Calculated properties

r²SCAN+rVV10 gives a shorted capacitor of wurtzite AlN (0001) between Ag(111) electrodes (8 cation planes thick, fcc Ag strained to fit the film, abrupt single-domain model, at the interface that the polarization points away from) (remark: not checked against measurements; the electrode is strained by up to 5.3%; an electrode reconstructed) a number of contacts per unit area between film N and electrode Ag atoms of 15.4 per nm², a closest N(film)···Ag(electrode) contact of 2.24 angstrom, an avg. contact length, film N to electrode Ag of 2.42 angstrom, a number of contacts per unit area between film Al and electrode Ag atoms of 17.2 per nm², a closest Al(film)···Ag(electrode) contact of 2.81 angstrom and an avg. contact length, film Al to electrode Ag of 2.96 angstrom.